Q: What does DFT (r2SCAN) give for rhombohedral Co3GaSc2 in R-3m (-0.5% [1-100] uniaxial strain)?
A: The lowest optical phonon at the zone centre (negative if imaginary) is 85.17 cm⁻¹.

Task: estimate the DFT (r2SCAN) result for MnCrB2 in Amm2 (on the lattice of WCrB2).
Answer: lowest optical phonon at the zone centre (negative if imaginary) 200.1 cm⁻¹

Q: What does PET-MAD-S 1.6 (machine-learned potential) give for tetragonal CuGaMg4 in I422?
A: The lowest optical phonon at the zone centre (negative if imaginary) is 123.0 cm⁻¹.

Task: estimate the DFT (r2SCAN) result for tetragonal In2MgN4Zr in I-42m.
Answer: lowest optical phonon at the zone centre (negative if imaginary) 133.8 cm⁻¹

Task: estimate the DFT (LDA) result for ZrSi2O6 in P-31m.
Answer: lowest optical phonon at the zone centre (negative if imaginary) 208.6 cm⁻¹

Task: estimate the PET-OMAD-S (machine-learned potential) result for trigonal S4TeZn5 in P3m1 (-1% [1-100] uniaxial strain).
Answer: lowest optical phonon at the zone centre (negative if imaginary) 21.89 cm⁻¹

Q: What does DFT (r2SCAN) give for tetragonal Al6Cu2Pt3Rh in I4mm ((001) plane strained biaxially by +1%)?
A: The lowest optical phonon at the zone centre (negative if imaginary) is 43.60 cm⁻¹.

Task: estimate the DFT (r2SCAN) result for Ca3SeC3 in Cmmm (+1.5% uniaxial strain along [010], other dimensions held).
Answer: lowest optical phonon at the zone centre (negative if imaginary) 61.14 cm⁻¹